Q: What does ωB97X-D3(BJ) give for gaseous Si(OtBu)⁺ (singlet, cation of: (tert-butoxo)silicon)?
A: The R_Si–O is 1.528 Å.

Task: estimate the B3LYP-D4/C-PCM result for the fourth transition state in the aqueous cleavage of the Si-O bond of Si-OH at a corner of the cage Si4O6, whose other corners bear H (a cluster model of SiO2) by HF (3 further explicit waters, etchant at 1 mol/L, associative path; at this point: Si-O breaks and H transfer).
Answer: silicon–oxygen separation along the bond to the leaving group 3.010 Å and imag. freq. (abs. value) 61 cm⁻¹

Q: What does B3LYP-D4/C-PCM give for the second transition state in the aqueous cleavage of the Si-O bond of Si(OSiH3)2(OCH3)-OSiH3 (a cluster model of SiO2) by HF2⁻ (3 further explicit waters, etchant at 1 mol/L, associative path; at this point: Si-O breaks and H transfer)?
A: The silicon–oxygen separation along the bond to the leaving group is 2.353 Å and the imag. freq. (abs. value) is 127 cm⁻¹.

Task: estimate the B3LYP-D4/C-PCM result for the fifth transition state in the aqueous cleavage of the Si-O bond of SiF3-OSi(OH)3 (a cluster model of SiO2) by HF with H3PO4 (3 further explicit waters, etchant at 1 mol/L, its parts already together, associative path; at this point: Si-O breaks).
Answer: silicon–oxygen separation along the bond to the leaving group 2.500 Å and imag. freq. (abs. value) 38 cm⁻¹

Task: estimate the B3LYP-D4/C-PCM result for the second intermediate in the aqueous cleavage of the Si-O bond of Si(OH)3-OSi(OH)F2 (a cluster model of SiO2) by HF with H3O⁺ (3 further explicit waters, etchant at 1 mol/L, its parts already together, associative path; at this point: adduct).
Answer: silicon–oxygen separation along the bond to the leaving group 1.737 Å, internuclear separation R(Si–F) of the new bond 1.723 Å and angle between the newly formed bond and the leaving-group bond 177 deg

Task: estimate the B3LYP-D4/C-PCM result for the intermediate in the aqueous cleavage of the Si-O bond of Si(OH)2-O in the ring Si(OH)2O(Si(OH)2O)3 (a cluster model of SiO2) by F⁻ (3 further explicit waters, etchant at 1 mol/L, associative path; at this point: adduct).
Answer: silicon–oxygen separation along the bond to the leaving group 1.669 Å, internuclear separation R(Si–F) of the new bond 1.752 Å and angle between the newly formed bond and the leaving-group bond 90 deg

Q: What does B3LYP-D4/C-PCM give for the second transition state in the aqueous cleavage of the Si-O bond of Si(OSi(OH)3)(OH)2-OSi(OH)3 (a cluster model of SiO2) by acid hydrolysis with H3O⁺ (3 further explicit waters, etchant at 1 mol/L, associative path; at this point: Si-O breaks and 2 H transfers)?
A: The silicon–oxygen separation along the bond to the leaving group is 2.118 Å and the imag. freq. (abs. value) is 472 cm⁻¹.

Q: What does B3LYP-D4/C-PCM give for the second intermediate in the aqueous cleavage of the Si-O bond of SiH3-OSiH3 (a cluster model of hydrogen silsesquioxane) by HF with H3O⁺ (3 further explicit waters, etchant at 1 mol/L, its parts already together, associative path; at this point: adduct)?
A: The silicon–oxygen separation along the bond to the leaving group is 2.337 Å, the internuclear separation R(Si–F) of the new bond is 1.688 Å and the angle between the newly formed bond and the leaving-group bond is 178 deg.

Q: What does B3LYP-D4/C-PCM give for the third intermediate in the aqueous cleavage of the Si-O bond of Si(OH)3-OSi(OH)3 (a cluster model of SiO2) by acid hydrolysis with H3O⁺ (4 further explicit waters, etchant at 1 mol/L, associative path; at this point: adduct)?
A: The silicon–oxygen separation along the bond to the leaving group is 2.014 Å.

Task: estimate the B3LYP-D4/C-PCM result for the third transition state in the aqueous cleavage of the Si-O bond of Si(CH3)2(OH)-OSi(OH)3 (a cluster model of a low-k organosilicate) by water (3 further explicit waters, in pure water, associative path; at this point: Si-O breaks and 3 H transfers).
Answer: silicon–oxygen separation along the bond to the leaving group 1.894 Å and imag. freq. (abs. value) 497 cm⁻¹

Q: What does B3LYP-D4/C-PCM give for the first transition state in the aqueous cleavage of the Si-O bond of Si(OH)3-OGa(OH)2(H2O) (a cluster model of a silicate of Ga) by HF2⁻ (3 further explicit waters, etchant at 1 mol/L, associative path; at this point: Si-F forms)?
A: The silicon–oxygen separation along the bond to the leaving group is 1.622 Å, the imag. freq. (abs. value) is 162 cm⁻¹, the length of the forming Si–F bond is 2.134 Å and the attack angle relative to the bond to the leaving group is 85 deg.

Q: What does B3LYP-D4/C-PCM give for the fourth intermediate in the aqueous cleavage of the Si-O bond of Si(OSiH3)2F-OSiH3 (a cluster model of SiO2) by F⁻ with NH4⁺ (3 further explicit waters, etchant at 1 mol/L, its parts already together, associative path; at this point: adduct)?
A: The silicon–oxygen separation along the bond to the leaving group is 1.949 Å.

Q: What does B3LYP-D4/C-PCM give for the first transition state in the aqueous cleavage of the Si-O bond of Si(OH)3-OSiH3 (a cluster model of SiO2) by HF2⁻ (no further explicit waters, etchant at 1 mol/L, associative path; at this point: Si-F forms)?
A: The silicon–oxygen separation along the bond to the leaving group is 1.669 Å, the imag. freq. (abs. value) is 156 cm⁻¹, the length of the forming Si–F bond is 2.201 Å and the attack angle relative to the bond to the leaving group is 178 deg.

Q: What does B3LYP-D4/C-PCM give for the first transition state in the aqueous cleavage of the Si-O bond of Si(OSi(OH)3)2F-OSi(OH)3 (a cluster model of SiO2) by OH⁻ (3 further explicit waters, etchant at 1 mol/L, associative path; at this point: Si-O forms and H transfer)?
A: The silicon–oxygen separation along the bond to the leaving group is 1.653 Å, the imag. freq. (abs. value) is 665 cm⁻¹, the length of the forming Si–O bond is 1.898 Å and the attack angle relative to the bond to the leaving group is 89 deg.

Task: estimate the ωB97X-D3(BJ) result for the Si(CH3)3(OCH3) + cyclo-(CH2SiH2CH2SiH2) → Si(CH3)3(CH2SiH2CH2SiH2OCH3) transition state (gas phase) (singlet path; second reactant: a molecular model of a carbosilane ring of two Si; surface modeled: a low-k organosilicate).
Answer: length of the forming Si–O bond 1.78 Å and Si–O Mayer bond order (forming bond) 0.69

Q: What does B3LYP-D4/C-PCM give for the first intermediate in the aqueous cleavage of the Si-O bond of Si-OH at a corner of the cube Si8O12, whose other corners bear H (a cluster model of SiO2) by HF with H3O⁺ (3 further explicit waters, etchant at 1 mol/L, its parts already together, associative path; at this point: adduct)?
A: The silicon–oxygen separation along the bond to the leaving group is 1.735 Å, the internuclear separation R(Si–F) of the new bond is 1.837 Å and the angle between the newly formed bond and the leaving-group bond is 178 deg.

Q: What does B3LYP-D4/C-PCM give for the first transition state in the aqueous cleavage of the Si-O bond of Si(CH3)2(OH)-OSi(OH)3 (a cluster model of a low-k organosilicate) by water (helped by H3PO4) (3 further explicit waters, etchant at 1 mol/L, associative path; at this point: Si-O forms and H transfer)?
A: The silicon–oxygen separation along the bond to the leaving group is 1.897 Å, the imag. freq. (abs. value) is 124 cm⁻¹, the length of the forming Si–O bond is 2.178 Å and the attack angle relative to the bond to the leaving group is 177 deg.

Task: estimate the B3LYP-D4/C-PCM result for the first transition state in the aqueous cleavage of the Si-O bond of SiF3-OGe(OH)3 (a cluster model of SiGe's oxide) by water (3 further explicit waters, in pure water, associative path; at this point: Si-O forms).
Answer: silicon–oxygen separation along the bond to the leaving group 1.600 Å, imag. freq. (abs. value) 154 cm⁻¹, length of the forming Si–O bond 2.259 Å and attack angle relative to the bond to the leaving group 83 deg

Task: estimate the B3LYP-D4/C-PCM result for the second transition state in the aqueous cleavage of the Si-O bond of Si(OH)3-OGa(OH)2(H2O) (a cluster model of a silicate of Ga) by F⁻ (3 further explicit waters, etchant at 1 mol/L, associative path; at this point: Si-O breaks).
Answer: silicon–oxygen separation along the bond to the leaving group 2.279 Å and imag. freq. (abs. value) 136 cm⁻¹

Q: What does B3LYP-D4/C-PCM give for the third intermediate in the aqueous cleavage of the Si-O bond of Si(OSiH3)F2-OSiH3 (a cluster model of SiO2) by water (helped by ethylenediamine) (3 further explicit waters, etchant at 1 mol/L, associative path; at this point: adduct)?
A: The silicon–oxygen separation along the bond to the leaving group is 1.669 Å.

Q: What does B3LYP-D4/C-PCM give for the first transition state for hydrolysis of the Si-O bond of the SiO2 cluster model Si(OSiH3)3-OH in aqueous solution (3 further explicit waters, in pure water, associative path; at this point: Si-O forms)?
A: The silicon–oxygen separation along the bond to the leaving group is 1.634 Å, the imag. freq. (abs. value) is 91 cm⁻¹, the length of the forming Si–O bond is 2.255 Å and the attack angle relative to the bond to the leaving group is 86 deg.

Q: What does B3LYP-D4/C-PCM give for the second transition state in the aqueous cleavage of the Si-O bond of C8H24O4Si4 (SMILES C[Si]1(C)O[Si](C)(C)O[Si:1](C)(C)[O:2][Si](C)(C)O1, between its mapped atoms) by OH⁻ (3 further explicit waters, etchant at 1 mol/L, associative path; at this point: Si-O breaks)?
A: The silicon–oxygen separation along the bond to the leaving group is 2.311 Å and the imag. freq. (abs. value) is 113 cm⁻¹.

Q: What does B3LYP-D4/C-PCM give for the third transition state in the aqueous cleavage of the Si-O bond of Si(CH=CH2)(OH)2-OSiH3 (a cluster model of a low-k film or a silane's monolayer) by water (helped by H3PO4) (3 further explicit waters, etchant at 1 mol/L, associative path; at this point: Si-O breaks and H transfer)?
A: The silicon–oxygen separation along the bond to the leaving group is 1.921 Å and the imag. freq. (abs. value) is 680 cm⁻¹.

Task: estimate the B3LYP-D4/C-PCM result for the intermediate in the aqueous cleavage of the Si-O bond of Si(CH3)(OH)2-OSiH3 (a cluster model of a low-k organosilicate) by HF2⁻ (3 further explicit waters, etchant at 1 mol/L, associative path; at this point: adduct).
Answer: silicon–oxygen separation along the bond to the leaving group 1.850 Å, internuclear separation R(Si–F) of the new bond 1.750 Å and angle between the newly formed bond and the leaving-group bond 174 deg